Computed values

According to DFT-PBE, B2 Ga2 Mo2 Ni3 (space group Cmmm) has a net magnetization of 0.0 μB/atom.
At the r²SCAN+rVV10 level, Bi2PdO4 (space group P4mm) shows a net magnetization of 0.0 μB/atom.
At the r²SCAN+rVV10 level, Ni1 Os1 Se1 Ta2 (space group P4/nmm) shows a net magnetization of 0.0 μB/atom.
According to DFT-PBE, P1 Pb1 S3 (space group P21/c) has a net magnetization of 0.0 μB/atom.
According to DFT-r2SCAN, Na2CrO3 (space group Fddd) has a net magnetization of 0.0 μB/atom.
According to DFT-r2SCAN, Cr1 Fe1 Sc1 Si2 (space group I-4m2) has a net magnetization of 0.0 μB/atom.
According to r²SCAN+rVV10, Co2 P2 Rh1 Tc1 (space group Pmn21) has a net magnetization of 0.5 μB/atom.
At the DFT-r2SCAN level, Ba1 Ca1 O8 S2 (space group P-3m1) shows a net magnetization of 0.0 μB/atom.
At the optB86b-vdW level, Bi1 I1 Lu2 O4 (space group P4mm) shows a net magnetization of 0.0 μB/atom.
According to DFT-r2SCAN, Al1 Cr1 O7 V1 (space group P-1) has a net magnetization of 0.0 μB/atom.
According to DFT-r2SCAN, B1 F5 Sr1 (space group P21) has a net magnetization of 0.0 μB/atom.
According to r²SCAN+U, K2NiF4-type K2MnF4 has a net magnetization of 0.0 μB/atom.
According to DFT-r2SCAN, As4 Fe1 Ir1 (space group P2/m) (remark: the magnetic order is undecided) has a net magnetization of 0.0 μB/atom.
According to DFT-r2SCAN, F6 In1 Pa1 (space group I4) has a net magnetization of 0.0 μB/atom.
At the DFT-PBEsol level, Ba1 Li3 Na1 Te3 (space group Pmm2) shows a net magnetization of 0.0 μB/atom.
At the DFT-r2SCAN level, Ag2 Ge1 K1 Te4 (space group I-42m) shows a net magnetization of 0.0 μB/atom.
At the DFT-r2SCAN level, Al2 F11 Li3 Tl2 (space group P1) shows a net magnetization of 0.0 μB/atom.
According to DFT-r2SCAN, Ir5 P1 W1 (space group P4/mmm) has a net magnetization of 0.0 μB/atom.
At the DFT-PBE level, CsAu (space group Fm-3m) shows a net magnetization of 0.0 μB/atom.
According to DFT-r2SCAN, HgPd2F6 (space group R3) has a net magnetization of 0.0 μB/atom.
At the r²SCAN+U level, Sr2NiUO6 (space group R-3) shows a net magnetization of 0.0 μB/atom.
At the r²SCAN+U level, MnFeF6 (space group C2/c) shows a net magnetization of 0.0 μB/atom.
According to r²SCAN+rVV10, Br5 Cu1 K1 Li3 (space group P21) has a net magnetization of 0.0 μB/atom.
According to DFT-r2SCAN, Cs1 Cu1 F6 (space group R-3) has a net magnetization of 0.0 μB/atom.